Computed values

crystal	system	functional	remark	result
amorphous-phase InGaZnO4	O atom (bonded to 1 In and 2 Zn; 1.62 Å from the defect) at an O vacancy holding two H (charge +2; as one H on metal and a hydroxyl; the missing O was bonded to 1 In, 1 Ga and 1 Zn; nearest metals Ga at 1.8 Å, In at 2.4 Å, Zn at 2.5 Å, Zn at 3.0 Å and Ga at 3.6 Å)	HSE06 on r2SCAN geometries	such values missed their lab check; a learned potential made the glass; the sign means little, as η is near 1	quadrupole coupling C_Q of ¹⁷O 4.42 MHz
amorphous In-Ga-Zn oxide (In:Ga:Zn = 1:1:2)	O atom (bonded to 2 Ga and 1 Zn; 2.78 Å from the defect) at interstitial H (charge +1; as a hydroxyl; nearest metals Ga at 2.4 Å, Zn at 2.5 Å, Ga at 3.2 Å, In at 3.3 Å and In at 3.6 Å)	DFT (r2SCAN)	such values missed their lab check; a learned potential made the glass	quadrupole coupling C_Q of ¹⁷O -4.56 MHz; field-gradient asymmetry η 0.49
amorphous In-Ga-Zn oxide (In:Ga:Zn = 2:1:1)	O atom (bonded to 3 In and 1 Ga; 2.66 Å from the defect) at interstitial H (charge +1; as a hydroxyl; nearest metals Zn at 2.4 Å, Ga at 2.5 Å, In at 2.6 Å, In at 2.7 Å and In at 2.7 Å)	HSE06 on r2SCAN geometries	such values missed their lab check; a learned potential made the glass	quadrupole coupling C_Q of ¹⁷O 2.53 MHz
amorphous-phase In2O3	O atom (bonded to 3 In; 3.21 Å from the defect) at an O vacancy (charge +2; the missing O was bonded to 4 In; nearest metals In at 2.2 Å, In at 2.5 Å, In at 2.9 Å, In at 3.0 Å and In at 3.6 Å)	DFT (r2SCAN)	such values missed their lab check; a learned potential made the glass; the sign means little, as η is near 1	quadrupole coupling C_Q of ¹⁷O 5.11 MHz; field-gradient asymmetry η 0.90
amorphous phase of In-Ga-Zn-O with 1:3:6 cation stoichiometry	O atom (bonded to 3 Zn; to 4 Zn without the defect; 1.90 Å from the defect) at interstitial H (charge +1; as a hydroxyl; nearest metals Zn at 2.4 Å, Zn at 2.5 Å, Zn at 2.6 Å, Zn at 2.8 Å and Zn at 2.9 Å)	LAK on r2SCAN geometries	such values missed their lab check; a learned potential made the glass; includes a lasting rearrangement of the glass	quadrupole coupling C_Q of ¹⁷O 2.70 MHz
amorphous In-Ga-Zn oxide (In:Ga:Zn = 3:1:1)	O atom (bonded to 2 In and 1 Zn at 2.09 to 2.12 Å), defect-free, quenched sample 1	DFT (r2SCAN)	such values missed their lab check; a learned potential made the glass	quadrupole coupling C_Q of ¹⁷O -2.14 MHz; field-gradient asymmetry η 0.74
amorphous phase of In-Ga-Zn-O with 3:1:2 cation stoichiometry	O atom (bonded to 3 In and 1 Zn at 2.04 to 2.19 Å), defect-free, quenched sample 7	r2SCAN with semicore states	such values missed their lab check; a learned potential made the glass	quadrupole coupling C_Q of ¹⁷O -1.58 MHz
amorphous phase of In-Ga-Zn-O with 2:2:1 cation stoichiometry	O atom (bonded to 1 In and 2 Zn; 2.79 Å from the defect) at interstitial H (charge -1; as H on metal; nearest metals In at 1.9 Å, In at 2.0 Å, Zn at 2.5 Å, Ga at 2.7 Å and Zn at 3.1 Å)	LAK on r2SCAN geometries	such values missed their lab check; a learned potential made the glass; usually not the lowest form at this charge; includes a lasting rearrangement of the glass	quadrupole coupling C_Q of ¹⁷O 5.10 MHz
amorphous phase of In-Ga-Zn-O with 1:1:4 cation stoichiometry	O atom (bonded to 1 In, 1 Ga and 2 Zn; 3.04 Å from the defect) at an O vacancy holding one H (charge -1; as H on metal; the missing O was bonded to 1 In and 3 Zn; nearest metals Zn at 1.6 Å, Zn at 1.8 Å, In at 2.0 Å, Zn at 2.1 Å and Zn at 3.5 Å)	LAK on r2SCAN geometries	such values missed their lab check; a learned potential made the glass; it may ionize in a larger cell; metals trap two of the electrons, and in HSE06 such forms are almost never as stable as charge +1; the sign means little, as η is near 1	quadrupole coupling C_Q of ¹⁷O -1.80 MHz
amorphous In-Ga-Zn oxide (In:Ga:Zn = 1:3:2)	O atom (bonded to 1 In, 2 Ga and 1 Zn; 2.45 Å from the defect) at an O vacancy holding one H (charge +1; as H on metal; the missing O was bonded to 3 Ga and 1 Zn; nearest metals Ga at 1.8 Å, Ga at 2.2 Å, Ga at 2.3 Å, Zn at 2.3 Å and Ga at 2.9 Å)	DFT (r2SCAN)	such values missed their lab check; a learned potential made the glass	quadrupole coupling C_Q of ¹⁷O 2.03 MHz; field-gradient asymmetry η 0.81
amorphous phase of In-Ga-Zn-O with 2:1:2 cation stoichiometry	O atom (bonded to 2 In and 2 Ga; 2.94 Å from the defect) at an O vacancy holding two H (charge +2; as one H on metal and a hydroxyl; the missing O was bonded to 1 In, 1 Ga and 2 Zn; nearest metals Zn at 1.8 Å, Zn at 2.0 Å, Ga at 2.2 Å, In at 2.9 Å and Zn at 3.3 Å)	DFT (r2SCAN)	such values missed their lab check; a learned potential made the glass; the sign means little, as η is near 1	quadrupole coupling C_Q of ¹⁷O -1.22 MHz; field-gradient asymmetry η 0.93
amorphous oxide of In and Zn in the atomic ratio 1:2	O atom (bonded to 2 In and 1 Zn at 1.90 to 2.14 Å), defect-free, quenched sample 2	DFT (r2SCAN)	such values missed their lab check; a learned potential made the glass	quadrupole coupling C_Q of ¹⁷O 4.08 MHz; field-gradient asymmetry η 0.38
amorphous In-Zn oxide (In:Zn = 1:3)	O atom (bonded to 4 Zn; 3.68 Å from the defect) at interstitial H (charge -1; as a hydroxyl; nearest metals Zn at 2.4 Å, Zn at 2.5 Å, Zn at 2.6 Å, Zn at 2.6 Å and Zn at 2.7 Å)	HSE06 on r2SCAN geometries	such values missed their lab check; a learned potential made the glass; it may ionize in a larger cell; metals trap two of the electrons, and in HSE06 such forms are almost never as stable as charge +1	quadrupole coupling C_Q of ¹⁷O 3.56 MHz
amorphous Ga-Zn oxide (Ga:Zn = 2:1)	O atom (bonded to 2 Ga and 1 Zn at 1.87 to 2.08 Å) (the higher in coupling of 2 such), defect-free, quenched sample 1	DFT (r2SCAN)	such values missed their lab check; a learned potential made the glass	quadrupole coupling C_Q of ¹⁷O 5.51 MHz; field-gradient asymmetry η 0.48
amorphous oxide of In and Ga in the atomic ratio 1:1	O atom (bonded to 3 In and 1 Ga; 2.88 Å from the defect) at an O vacancy holding one H (charge +1; as H on metal; the missing O was bonded to 3 In; nearest metals In at 2.0 Å, In at 2.1 Å, In at 2.5 Å, Ga at 3.2 Å and In at 3.5 Å)	DFT (r2SCAN)	such values missed their lab check; a learned potential made the glass	quadrupole coupling C_Q of ¹⁷O 2.11 MHz; field-gradient asymmetry η 0.66
amorphous In-Ga-Zn oxide (In:Ga:Zn = 10:1:1)	O atom (bonded to 3 In and 1 Zn at 1.95 to 2.26 Å), defect-free, quenched sample 2	HSE06 on r2SCAN geometries	such values missed their lab check; a learned potential made the glass	quadrupole coupling C_Q of ¹⁷O -1.72 MHz